Relaxed structures from a DFT study of interstitial O near the interface of amorphous Al2O3 on amorphous In3GaZn2O8

They can include metastable forms and reference structures, such as a clean host or a free molecule. Learned potentials proposed many of the starting structures, and made any amorphous part.

A periodic cell (Al52Ga10In30O159Zn20), relaxed in r2SCAN:
271
Lattice="11 0 0 0 11 0 0 0 26.1985" pbc="T T T"
O 7.549 9.454 0.243
O 0.337 10.059 0.215
In 8.235 3.508 0.384
In 2.549 3.712 0.622
O 5.53 7.15 0.63
Zn 6.953 0.222 0.796
Zn 3.6 0.296 0.773
O 9.222 5.165 1.011
Ga 5.716 5.25 1.05
O 5.973 3.177 1.123
In 3.467 7.435 1.141
In 9.401 9.104 1.092
O 1.319 7.726 1.177
O 3.832 5.198 1.415
In 0.075 6.034 1.379
Zn 0.04 2.328 1.61
O 9.167 2.232 1.705
O 3.267 9.641 1.769
O 3.272 1.992 1.892
Zn 1.325 9.712 1.985
O 1.034 3.907 2.217
O 5.854 0.078 2.401
O 9.453 7.468 2.402
O 0.859 0.742 2.602
O 8.848 10.508 2.578
In 5.34 2.074 2.739
O 6.529 5.623 2.736
Zn 8.445 5.725 2.706
O 3.961 7.2 3.223
Zn 4.053 5.098 3.429
Ga 2.346 1.541 3.485
Zn 8.859 2.723 3.528
Ga 10.306 0.05 3.559
O 0.573 6.458 3.613
In 4.24 9.455 3.619
O 0.214 9.389 3.657
O 7.16 1.949 3.935
O 9.427 4.506 4.035
O 4.711 3.458 4.1
Ga 10.187 7.674 4.12
In 7.234 10.709 4.147
In 0.655 4.368 4.216
O 6.118 8.937 4.235
O 3.545 0.374 4.3
Zn 2.32 7.064 4.35
In 6.29 6.885 4.527
O 10.039 1.506 4.602
O 1.738 2.565 4.895
O 2.61 5.218 4.862
O 8.475 7.117 4.988
O 2.912 8.699 5.232
Zn 1.134 9.423 5.41
In 6.235 2.9 5.579
O 8.835 10.184 5.552
O 6.711 5.023 5.652
O 10.816 8.009 5.912
O 6.298 0.516 5.987
In 8.791 5.052 6.024
Zn 4.262 0.61 6.083
O 10.914 4.531 6.206
O 5.092 6.973 6.292
In 2.911 3.976 6.446
In 9.117 1.094 6.456
Zn 1.106 1.553 6.485
O 4.461 2.503 6.606
O 8.068 2.999 6.71
In 8.823 8.427 6.805
O 1.113 10.646 6.836
In 3.877 8.337 7.161
O 0.833 4.866 7.319
Zn 5.757 5.499 7.322
Zn 0.318 6.736 7.344
O 10.579 1.978 7.539
O 9.321 6.421 7.62
O 4.255 10.38 7.644
O 2.151 2.558 7.822
O 1.814 7.905 7.933
O 7.145 8.749 7.989
In 6.411 10.775 7.998
O 4.081 4.752 8.152
Ga 0.937 9.582 8.283
O 8.344 0.558 8.355
In 4.038 2.534 8.737
In 7.784 2.797 8.826
O 10.177 9.177 8.799
O 5.967 1.728 8.907
O 6.788 4.855 8.882
In 0.402 3.119 9.039
Zn 8.595 5.621 9.25
O 4.37 8.097 9.28
O 9.425 3.89 9.68
Zn 2.309 7.568 9.857
In 6.567 8.205 9.949
O 1.798 9.761 9.904
In 3.953 10.157 9.927
In 9.294 0.104 10.133
O 3.317 1.13 10.124
In 4.823 5.221 10.095
O 6.086 10.25 10.193
O 10.831 1.437 10.392
O 1.872 3.757 10.384
O 8.511 7.221 10.404
Ga 10.161 8.083 10.358
O 0.542 6.931 10.589
Zn 1.482 0.552 10.685
O 4.685 3.272 10.744
Zn 5.99 1.645 10.934
O 7.971 1.682 10.85
O 3.215 6.351 11.082
O 6.032 6.515 11.171
O 9.853 9.549 11.519
Ga 3.036 2.754 11.572
In 9.283 2.95 11.805
In 1.453 5.318 11.834
O 3.747 9.553 12.038
Zn 7.899 6.378 12.14
In 4.508 7.502 12.326
O 2.102 1.326 12.363
O 10.86 4.034 12.412
O 7.976 4.522 12.58
O 5.321 1.255 12.698
O 6.27 8.605 12.664
O 2.926 4.1 12.841
Zn 5.529 10.374 12.813
O 10.011 1.419 13.304
Ga 9.924 8.988 13.296
O 8.713 7.577 13.483
Ga 0.825 1.456 13.626
O 0.626 8.398 13.723
In 2.454 9.495 13.655
O 0.923 5.681 14.013
O 3.4 7.55 14.017
Al 10.961 4.244 14.14
Ga 5.889 2.084 14.21
O 5.688 3.929 14.237
Al 7.545 4.227 14.269
Zn 3.85 4.516 14.366
O 7.696 2.43 14.49
In 7.144 8.516 14.577
O 1.298 10.963 14.596
O 0.927 2.907 14.744
O 6.348 10.458 14.68
O 9.401 9.931 14.822
Al 0.755 7.107 14.94
O 9.446 4.516 15.014
In 9.135 1.087 15.213
O 7.284 5.723 15.341
O 3.061 9.406 15.729
O 5.236 1.586 15.927
O 4.044 5.784 15.905
Al 8.973 5.982 15.947
O 10.209 7.267 15.852
Al 3.636 7.654 15.859
O 5.617 7.697 15.935
O 1.915 6.905 16.225
Al 6.136 0.076 16.292
O 2.999 3.542 16.29
Al 9.762 8.969 16.311
Al 1.813 10.54 16.283
Al 5.769 5.866 16.378
Al 1.222 2.661 16.5
O 8.077 8.471 16.625
O 10.384 2.072 16.694
Al 2.369 5.211 16.695
O 7.821 0.404 16.794
O 2.051 1.162 16.889
O 0.277 9.735 16.948
Al 4.531 2.885 16.954
O 0.637 4.33 17.052
O 5.731 4.194 17.212
Al 9.77 3.591 17.398
O 5.486 9.862 17.397
O 8.881 5.174 17.525
Al 6.529 8.291 17.485
O 8.03 2.897 17.83
O 3.846 7.769 17.867
O 6.609 6.425 17.96
Al 7.255 4.472 18.108
O 2.578 10.277 18.227
Al 7.905 1.241 18.345
Al 4.076 9.424 18.348
O 4.199 2.055 18.455
O 2.538 5.323 18.451
Al 2.534 1.159 18.716
Al 0.82 9.639 18.685
O 1.418 2.594 18.826
Al 2.695 6.983 18.952
Al 1.092 4.394 19.081
O 6.456 0.628 19.168
O 10.181 3.513 19.191
O 1.313 8.021 19.172
O 6.806 8.572 19.244
O 10.134 9.113 19.282
O 9.311 0.905 19.374
Al 10.871 1.873 19.547
O 0.021 5.777 19.453
O 0.766 0.225 19.573
Al 7.191 6.84 19.688
O 7.479 4.771 19.866
Al 10.644 7.461 19.918
Al 5.063 1.579 19.965
Al 9.415 5.062 19.96
O 8.902 6.835 20.043
O 4.51 9.393 20.144
Al 6.359 10.026 20.288
Al 9.459 10.376 20.27
O 3.337 0.917 20.404
O 3.405 6.812 20.556
O 1.814 4.337 20.904
O 5.907 6.427 20.869
O 5.896 2.869 20.961
O 7.95 10.231 21.076
O 0.41 1.921 21.289
Al 6.115 4.672 21.311
Al 4.798 7.798 21.305
O 5.551 0.4 21.388
Al 0.927 0.208 21.476
Al 3.772 10.519 21.48
O 9.812 4.654 21.639
Al 2.918 5.522 21.646
O 0.127 7.451 21.635
O 2.06 9.847 21.555
O 10.386 10.416 21.75
O 6.136 8.815 21.978
Al 1.353 3.114 22.088
O 4.339 4.597 22.201
Al 6.483 1.711 22.29
Al 1.68 8.171 22.399
Al 0.086 5.77 22.535
O 3.595 8.278 22.602
O 8.148 2.287 22.683
Al 7.533 9.58 22.66
O 7.159 4.862 22.824
O 1.862 6.317 22.815
O 2.744 2.42 22.998
Al 8.791 4.085 22.973
O 0.618 4.055 23.337
O 3.963 10.922 23.293
O 0.997 0.43 23.439
Al 10.416 9.986 23.439
Al 4.12 3.414 23.503
O 8.948 8.89 23.48
O 7.016 0.083 23.579
O 5.566 2.4 23.679
O 9.798 5.889 23.786
Al 2.635 0.867 23.883
O 0.721 8.813 23.875
O 4.964 6.422 24.092
Al 8.5 1.467 24.249
Al 6.516 5.756 24.235
Al 4.101 7.89 24.229
Al 5.389 10.783 24.348
Al 9.209 7.373 24.437
O 9.806 0.306 24.572
O 9.314 3.35 24.597
O 5.347 9.083 24.827
O 7.513 7.105 24.855
Al 0.04 3.842 24.963
Al 0.514 0.59 25.35
O 3.979 3.378 25.286
O 2.784 8.032 25.373
O 2.333 0.595 25.558
O 7.434 1.766 25.648
Al 5.656 2.569 25.578
O 6.564 4.599 25.57
Al 0.997 8.406 25.639
O 5.159 0.75 25.823
O 10.238 7.755 25.817
Al 6.506 8.197 25.841
O 0.444 2.316 25.85
O 0.993 4.949 25.958

A periodic cell (Al52Ga10In30O159Zn20), relaxed in r2SCAN:
271
Lattice="11 0 0 0 11 0 0 0 26.1985" pbc="T T T"
O 7.52 9.476 0.244
O 0.327 10.075 0.203
In 8.235 3.514 0.388
In 2.542 3.738 0.635
O 5.536 7.155 0.619
Zn 6.913 0.233 0.828
Zn 3.586 0.355 0.772
O 9.236 5.181 0.977
Ga 5.718 5.261 1.037
In 3.458 7.451 1.078
In 9.372 9.105 1.088
O 5.962 3.184 1.155
O 1.305 7.733 1.156
O 3.843 5.21 1.409
In 0.092 6.024 1.415
Zn 0.022 2.449 1.627
O 9.154 2.257 1.74
O 3.255 9.679 1.712
O 3.283 2.041 1.926
Zn 1.323 9.719 1.953
O 1.024 4.001 2.266
O 5.82 0.134 2.439
O 9.398 7.499 2.426
O 0.845 0.807 2.546
O 8.822 10.531 2.569
O 6.538 5.61 2.728
Zn 8.471 5.705 2.686
In 5.32 2.144 2.821
O 3.912 7.262 3.135
Zn 4.088 5.201 3.412
Ga 10.307 0.118 3.473
Ga 2.325 1.528 3.477
In 4.285 9.465 3.528
Zn 8.821 2.733 3.566
O 0.519 6.517 3.613
O 0.211 9.455 3.622
O 7.126 1.952 4
O 9.422 4.508 4.012
Ga 10.15 7.749 4.138
O 6.161 8.903 4.115
O 4.69 3.556 4.232
Zn 2.265 7.13 4.219
In 7.245 10.688 4.174
O 3.511 0.343 4.288
In 0.625 4.437 4.324
In 6.44 6.872 4.508
O 10.02 1.498 4.606
O 2.619 5.311 4.816
O 1.75 2.581 4.874
O 8.522 7.144 5.054
O 2.904 8.717 5.157
Zn 1.142 9.514 5.363
O 8.808 10.151 5.617
In 6.285 2.85 5.699
O 6.847 4.967 5.672
O 10.826 8.127 5.909
O 6.274 0.389 6.008
Zn 4.262 0.399 6.09
In 3.18 3.885 6.142
In 8.933 5.012 6.066
O 5.206 6.968 6.182
O 0.068 4.848 6.314
In 9.177 1.042 6.485
Zn 1.217 1.595 6.534
O 4.455 2.279 6.58
O 8.151 2.939 6.747
In 8.847 8.43 6.919
O 1.324 10.653 6.861
Zn 0.356 6.587 7.05
In 3.833 8.204 6.999
Zn 5.883 5.543 7.302
O 10.665 1.849 7.591
O 2.107 2.909 7.709
O 9.362 6.459 7.673
O 4.288 10.155 7.697
O 1.784 7.772 7.871
O 4.233 4.671 7.971
In 6.423 10.745 8.049
Ga 0.995 9.508 8.236
O 7.263 8.788 8.266
O 8.349 0.564 8.37
In 4.001 2.612 8.677
O 5.949 1.76 8.84
O 10.237 9.198 8.821
In 7.794 2.796 8.858
O 6.862 4.845 8.901
O 4.379 7.187 8.89
In 0.402 3.057 9.082
Zn 8.645 5.63 9.273
O 9.476 3.875 9.683
Zn 2.232 7.328 9.762
O 4.685 8.235 9.868
O 1.846 9.676 9.873
In 3.933 10.258 9.949
O 3.177 1.183 9.978
In 4.928 5.244 10.035
In 9.313 0.088 10.116
In 6.821 8.392 10.333
O 6.055 10.457 10.281
O 10.834 1.413 10.445
O 1.843 3.759 10.397
Ga 10.222 8.07 10.36
O 8.6 7.177 10.501
O 0.53 6.86 10.624
Zn 1.451 0.46 10.702
O 4.662 3.278 10.682
O 7.99 1.679 10.845
Zn 6.001 1.591 10.883
O 3.2 6.301 11.09
O 6.103 6.427 11.306
Ga 3.037 2.749 11.537
O 9.849 9.53 11.521
In 9.325 2.892 11.835
In 1.464 5.284 11.892
O 3.753 9.631 12.068
Zn 7.937 6.257 12.187
In 4.516 7.526 12.226
O 2.117 1.3 12.33
O 10.875 4 12.473
O 6.34 8.705 12.521
O 5.306 1.319 12.683
O 8.051 4.435 12.657
Zn 5.491 10.433 12.813
O 2.922 4.038 12.865
O 10.041 1.385 13.325
Ga 9.923 8.958 13.299
O 8.698 7.551 13.495
Ga 0.866 1.443 13.626
O 0.625 8.359 13.72
In 2.459 9.463 13.657
O 3.473 7.555 13.975
O 0.931 5.646 14.061
Ga 5.887 2.091 14.211
Al 10.972 4.206 14.202
O 5.717 3.932 14.274
Al 7.572 4.179 14.33
Zn 3.885 4.527 14.336
O 7.7 2.385 14.533
In 7.134 8.507 14.536
O 1.306 10.935 14.587
O 6.305 10.416 14.665
O 0.941 2.864 14.779
O 9.394 9.906 14.817
Al 0.75 7.089 14.959
O 9.475 4.459 15.137
In 9.171 1.065 15.233
O 7.31 5.692 15.368
O 3.07 9.383 15.724
Al 3.659 7.64 15.831
O 5.236 1.57 15.923
O 4.054 5.77 15.886
O 10.216 7.252 15.873
O 5.635 7.678 15.905
Al 8.973 5.983 16.003
O 1.941 6.905 16.211
Al 6.134 0.06 16.277
O 3.002 3.53 16.308
Al 9.758 8.957 16.314
Al 1.823 10.518 16.275
Al 5.776 5.843 16.374
Al 1.244 2.643 16.543
O 8.079 8.44 16.613
O 10.4 2.044 16.729
Al 2.38 5.201 16.68
O 7.82 0.375 16.786
O 2.076 1.133 16.881
O 0.278 9.724 16.937
Al 4.53 2.867 16.956
O 0.638 4.334 17.037
O 5.726 4.181 17.223
Al 9.774 3.599 17.355
O 5.49 9.846 17.384
Al 6.53 8.277 17.474
O 8.882 5.183 17.584
O 8.032 2.89 17.801
O 3.866 7.752 17.856
O 6.598 6.419 17.956
Al 7.249 4.453 18.119
O 2.582 10.253 18.224
Al 7.902 1.234 18.329
Al 4.083 9.407 18.338
O 2.537 5.319 18.438
O 4.198 2.034 18.455
Al 2.535 1.136 18.712
Al 0.822 9.631 18.675
O 1.422 2.589 18.776
Al 2.699 6.978 18.935
Al 1.087 4.393 19.063
O 6.455 0.626 19.164
O 10.187 3.511 19.167
O 1.312 8.011 19.158
O 6.805 8.569 19.236
O 10.134 9.113 19.275
O 9.307 0.899 19.36
O 0.024 5.776 19.449
O 0.774 0.227 19.547
Al 10.867 1.869 19.508
Al 7.186 6.836 19.682
O 7.467 4.756 19.871
Al 9.411 5.058 19.929
Al 10.64 7.458 19.906
Al 5.056 1.57 19.967
O 8.897 6.831 20.026
O 4.509 9.389 20.136
Al 6.356 10.023 20.279
Al 9.45 10.373 20.262
O 3.325 0.909 20.407
O 3.405 6.808 20.542
O 1.816 4.329 20.886
O 5.905 6.425 20.865
O 5.881 2.864 20.965
O 7.942 10.234 21.071
O 0.414 1.926 21.256
Al 6.106 4.669 21.308
Al 4.796 7.797 21.29
O 5.541 0.393 21.386
Al 0.926 0.215 21.453
O 2.047 9.846 21.545
Al 3.764 10.508 21.481
O 9.796 4.661 21.624
Al 2.912 5.519 21.63
O 0.114 7.457 21.623
O 10.383 10.429 21.736
O 6.133 8.813 21.973
Al 1.343 3.117 22.076
O 4.332 4.601 22.202
Al 6.467 1.708 22.295
Al 1.664 8.173 22.386
Al 0.073 5.776 22.517
O 3.59 8.287 22.58
O 8.134 2.288 22.679
Al 7.523 9.59 22.657
O 7.148 4.862 22.823
O 1.853 6.32 22.793
O 2.732 2.431 22.997
Al 8.776 4.078 22.953
O 0.603 4.058 23.323
O 3.945 10.928 23.298
O 0.981 0.436 23.435
Al 10.416 10.014 23.431
Al 4.109 3.421 23.509
O 8.942 8.912 23.475
O 6.999 0.093 23.577
O 5.553 2.402 23.685
O 9.806 5.906 23.783
Al 2.615 0.88 23.879
O 0.705 8.818 23.861
O 4.958 6.431 24.094
Al 6.51 5.759 24.233
Al 4.094 7.901 24.206
Al 8.485 1.483 24.253
Al 9.205 7.39 24.423
Al 5.374 10.797 24.351
O 9.794 0.328 24.571
O 9.296 3.367 24.587
O 7.508 7.114 24.841
O 5.333 9.093 24.819
Al 0.023 3.873 24.955
O 3.973 3.391 25.295
O 2.764 8.041 25.338
Al 0.492 0.623 25.364
O 2.312 0.655 25.561
Al 5.648 2.582 25.593
O 6.553 4.596 25.572
Al 0.97 8.416 25.623
O 7.424 1.781 25.659
O 5.152 0.762 25.829
O 10.214 7.781 25.811
Al 6.5 8.208 25.826
O 0.401 2.349 25.864
O 0.997 4.961 25.956

A periodic cell (Al52Ga10In30O159Zn20), relaxed in r2SCAN:
271
Lattice="11 0 0 0 11 0 0 0 26.1985" pbc="T T T"
O 7.55 9.49 0.234
O 0.339 10.085 0.209
In 8.242 3.525 0.392
In 2.557 3.764 0.636
O 5.555 7.176 0.618
Zn 6.941 0.243 0.818
Zn 3.597 0.355 0.786
O 9.221 5.19 1.014
Ga 5.738 5.286 1.04
O 5.99 3.204 1.136
In 3.484 7.479 1.113
In 9.399 9.133 1.086
O 1.329 7.753 1.16
O 3.861 5.236 1.402
In 0.077 6.065 1.387
Zn 0.044 2.424 1.609
O 9.176 2.25 1.715
O 3.275 9.694 1.758
O 3.291 2.051 1.914
Zn 1.341 9.734 1.966
O 1.033 3.984 2.238
O 5.847 0.119 2.428
O 9.427 7.509 2.401
O 0.865 0.813 2.563
O 8.844 10.536 2.579
Zn 8.456 5.74 2.72
In 5.358 2.125 2.774
O 6.525 5.645 2.756
O 3.954 7.277 3.171
Zn 4.146 5.169 3.405
Ga 10.329 0.112 3.494
Ga 2.34 1.576 3.482
Zn 8.863 2.724 3.542
O 0.55 6.533 3.593
O 0.236 9.456 3.632
In 4.26 9.477 3.61
O 7.168 1.968 3.97
O 9.434 4.507 4.021
Ga 10.172 7.753 4.114
O 4.75 3.513 4.152
O 6.138 8.945 4.223
In 7.236 10.727 4.172
O 3.504 0.388 4.316
In 0.63 4.459 4.258
Zn 2.309 7.118 4.263
O 10.043 1.498 4.618
In 6.412 6.904 4.573
O 2.66 5.274 4.735
O 1.726 2.601 4.896
O 8.53 7.14 5.01
O 2.931 8.698 5.229
Zn 1.173 9.486 5.389
In 6.266 2.929 5.632
O 8.767 10.172 5.614
O 6.855 5.024 5.718
O 10.812 8.115 5.889
O 6.245 0.546 5.989
Zn 4.242 0.62 6.094
In 8.978 4.97 6.068
In 2.898 3.998 6.285
O 0.185 4.859 6.286
O 5.243 6.991 6.331
In 9.156 1.054 6.479
Zn 1.125 1.596 6.515
O 4.433 2.572 6.639
O 8.116 2.96 6.741
O 1.101 10.681 6.849
In 8.86 8.409 6.868
Zn 0.394 6.6 7.04
In 3.865 8.238 7.141
Zn 5.999 5.61 7.399
O 10.585 2.032 7.541
O 9.362 6.403 7.642
O 4.235 10.321 7.613
O 2.106 2.782 7.8
O 1.75 7.847 7.836
O 3.076 5.583 7.911
In 6.388 10.748 7.975
O 7.183 8.748 8.078
Ga 0.932 9.516 8.245
O 4.295 4.851 8.342
O 8.342 0.525 8.363
In 3.983 2.511 8.747
O 5.951 1.724 8.846
O 10.17 9.152 8.805
In 7.809 2.732 8.851
O 6.857 4.809 8.97
In 0.391 3.024 9.145
Zn 8.697 5.598 9.283
O 4.375 8.039 9.282
Zn 2.463 6.987 9.516
O 9.45 3.839 9.711
O 1.732 9.774 9.86
In 3.856 10.06 9.874
In 6.613 8.246 10.039
In 9.31 0.008 10.116
O 3.275 1.083 10.089
O 6.002 10.29 10.18
Ga 10.299 8.011 10.338
O 10.799 1.385 10.436
O 1.907 3.656 10.42
In 5.093 5.072 10.355
O 8.606 7.196 10.432
O 0.65 6.797 10.506
Zn 1.449 0.476 10.712
O 4.716 3.132 10.751
Zn 5.992 1.415 10.872
O 7.972 1.596 10.851
O 3.339 6.188 11.092
O 6.138 6.548 11.27
O 9.932 9.483 11.507
Ga 3.074 2.635 11.605
In 9.273 2.874 11.833
In 1.508 5.24 11.847
O 3.701 9.557 12.026
Zn 8.006 6.339 12.151
In 4.477 7.533 12.273
O 2.097 1.23 12.383
O 10.857 3.995 12.404
O 7.968 4.474 12.556
O 6.248 8.671 12.615
O 5.267 1.259 12.692
Zn 5.439 10.387 12.85
O 2.941 3.988 12.868
O 10.008 1.384 13.318
Ga 9.926 8.97 13.291
O 8.699 7.574 13.496
Ga 0.822 1.422 13.642
O 0.619 8.356 13.714
In 2.424 9.477 13.651
O 0.949 5.639 14.01
O 3.409 7.543 13.997
Al 10.96 4.216 14.13
Ga 5.88 2.075 14.195
O 5.692 3.921 14.213
Al 7.545 4.208 14.257
Zn 3.85 4.489 14.378
O 7.691 2.409 14.477
In 7.119 8.519 14.547
O 1.264 10.926 14.615
O 0.917 2.879 14.749
O 6.327 10.455 14.682
O 9.397 9.915 14.813
Al 0.754 7.072 14.93
O 9.438 4.512 14.982
In 9.128 1.07 15.224
O 7.276 5.705 15.327
O 3.058 9.393 15.72
O 10.211 7.243 15.841
Al 3.636 7.644 15.841
O 5.232 1.586 15.922
O 4.043 5.772 15.895
Al 8.963 5.97 15.931
O 5.615 7.69 15.92
O 1.917 6.894 16.213
Al 6.127 0.076 16.294
O 2.994 3.532 16.294
Al 9.762 8.947 16.297
Al 1.81 10.519 16.292
Al 5.768 5.858 16.368
Al 1.216 2.649 16.509
O 8.075 8.456 16.607
O 10.376 2.064 16.701
Al 2.365 5.202 16.691
O 7.813 0.395 16.797
O 2.045 1.146 16.89
Al 4.526 2.876 16.958
O 0.63 4.324 17.046
O 0.268 9.715 16.952
O 5.727 4.187 17.207
Al 9.766 3.582 17.406
O 5.483 9.854 17.392
O 8.874 5.161 17.507
Al 6.531 8.286 17.473
O 8.025 2.889 17.833
O 3.846 7.759 17.86
O 6.607 6.42 17.95
Al 7.252 4.465 18.103
O 2.575 10.262 18.223
Al 7.9 1.234 18.349
Al 4.075 9.412 18.345
O 2.534 5.318 18.447
O 4.192 2.043 18.457
Al 2.525 1.146 18.719
Al 0.815 9.631 18.688
O 1.415 2.592 18.815
Al 2.696 6.978 18.947
Al 1.091 4.393 19.081
O 6.45 0.622 19.169
O 10.177 3.51 19.195
O 1.311 8.012 19.169
O 6.808 8.57 19.235
O 10.136 9.112 19.296
O 9.311 0.901 19.373
Al 10.869 1.871 19.544
O 0.017 5.772 19.453
O 0.772 0.228 19.565
Al 7.19 6.837 19.679
O 7.479 4.767 19.861
Al 10.643 7.457 19.918
Al 5.055 1.572 19.97
Al 9.411 5.06 19.965
O 8.9 6.832 20.036
O 4.511 9.389 20.14
Al 6.358 10.02 20.286
Al 9.456 10.376 20.275
O 3.329 0.908 20.409
O 3.408 6.811 20.551
O 1.817 4.339 20.9
O 5.908 6.425 20.86
O 5.891 2.867 20.962
O 7.946 10.238 21.077
O 0.415 1.928 21.283
Al 6.112 4.671 21.309
Al 4.802 7.797 21.297
O 5.545 0.396 21.391
Al 0.932 0.215 21.471
Al 3.77 10.507 21.488
O 9.807 4.662 21.646
Al 2.92 5.525 21.644
O 0.125 7.451 21.633
O 2.052 9.846 21.55
O 10.387 10.434 21.751
O 6.143 8.813 21.97
Al 1.354 3.121 22.088
O 4.34 4.603 22.202
Al 6.478 1.71 22.295
Al 1.676 8.177 22.395
Al 0.089 5.778 22.538
O 3.6 8.3 22.586
O 8.143 2.294 22.683
Al 7.53 9.591 22.663
O 7.157 4.87 22.82
O 1.868 6.329 22.811
O 2.744 2.432 23.001
Al 8.78 4.081 22.967
O 0.623 4.069 23.333
O 3.957 10.932 23.302
O 0.996 0.438 23.441
Al 10.423 10.013 23.442
Al 4.12 3.424 23.51
O 8.952 8.914 23.481
O 7.012 0.099 23.578
O 5.563 2.405 23.684
O 9.818 5.908 23.797
Al 2.631 0.882 23.888
O 0.718 8.823 23.869
O 4.972 6.447 24.076
Al 6.521 5.775 24.228
Al 4.111 7.917 24.213
Al 8.497 1.485 24.254
Al 9.221 7.395 24.433
Al 5.387 10.81 24.356
O 9.806 0.33 24.575
O 9.309 3.371 24.593
O 7.522 7.126 24.841
O 5.357 9.105 24.817
Al 0.035 3.877 24.959
O 3.984 3.401 25.293
Al 0.509 0.625 25.362
O 2.792 8.064 25.354
O 2.328 0.64 25.566
Al 5.661 2.593 25.588
O 6.568 4.619 25.566
Al 0.998 8.428 25.631
O 7.435 1.788 25.654
O 5.161 0.774 25.833
O 0.429 2.352 25.85
O 10.238 7.781 25.819
Al 6.522 8.224 25.827
O 0.994 4.978 25.957
